Within optB88-vdW, alpha-chromium is found to have a mean density of states in a window of roughly ±0.4 eV centred on EF of 0.787 states/eV per atom.
A neutral Ca-on-Co antisite defect (Ca_{Co}) in CaLaCo4 [F-43m, No. 216] (24-atom supercell) was studied in HSE06 (remark: doubtful: the cells may be in different spin or electronic states, so their differences needn't come from the stated change), where its mean density of states in a window of roughly ±0.4 eV centred on EF equals 0.438 states/eV per atom, its spin polarisation of the electronic states near the Fermi level equals -13.35 %, its total spin moment ms of the cell equals 17.97 Bohr magnetons and its largest local magnetic moment (spin contribution) equals 1.789 Bohr magnetons.